formula, symmetry, case, method, result
tungsten diarsenide, "C2/m, No. 12", "+3% strain along [010], no Poisson relaxation", MS2, density of states within about 0.2 eV of the Fermi level 0.420 states/eV per atom
PtIn4, Pm-3m, on the lattice of CoIn4, HSE06, density of states within about 0.2 eV of the Fermi level 0.341 states/eV per atom
Al2Ga3NSb4, "R3m, No. 160", -, LDA, density of states within about 0.2 eV of the Fermi level 0.141 states/eV per atom
Ta2SnS4Se2, "C2/m, No. 12", -, HISS, density of states within about 0.2 eV of the Fermi level 0.111 states/eV per atom
GaCaN, "P42/mmc, No. 131", -, LDA, density of states within about 0.2 eV of the Fermi level 0.330 states/eV per atom
NiFe2Ta, "P4/mmm, No. 123", P = 2.5 GPa, r2SCAN, density of states within about 0.2 eV of the Fermi level 0.486 states/eV per atom; mean Fermi velocity 3.662 10⁵ m/s; spin polarisation near the Fermi level -91.04 %; largest spin moment on one atom 1.981 μB
Sn5Si2C, "P3m1, No. 156", P = 2 GPa, optB86b-vdW, density of states within about 0.2 eV of the Fermi level 0.270 states/eV per atom
AuSr2Sb, "P4/mmm, No. 123", -, vdW-DF3-opt1, density of states within about 0.2 eV of the Fermi level 0.313 states/eV per atom; mean Fermi velocity 6.133 10⁵ m/s
ZrVAg, P4/nmm, at 2.5 GPa, MS2, density of states within about 0.2 eV of the Fermi level 0.821 states/eV per atom
SrAgLaIn, P4mm, on the lattice of SrMgLaIn, LAK, density of states within about 0.2 eV of the Fermi level 0.771 states/eV per atom
In2V3ZrC2, "P3m1, No. 156", -, r2SCAN, density of states within about 0.2 eV of the Fermi level 0.661 states/eV per atom
Pb3SnC2Ge2, "Pmm2, No. 25", -, optB88-vdW, density of states within about 0.2 eV of the Fermi level 0.284 states/eV per atom
La5ScIn2N2, I4/mmm, -, LDA, density of states within about 0.2 eV of the Fermi level 0.575 states/eV per atom
CuMo7, "P4/mmm, No. 123", -, HSE06, density of states within about 0.2 eV of the Fermi level 0.663 states/eV per atom
Tl2CuSbS4, I-42m, -, LDA, density of states within about 0.2 eV of the Fermi level 0.340 states/eV per atom
PtZr3, "Pm-3n, No. 223", at the lattice parameters of Ti3Pt, MS2, density of states within about 0.2 eV of the Fermi level 0.932 states/eV per atom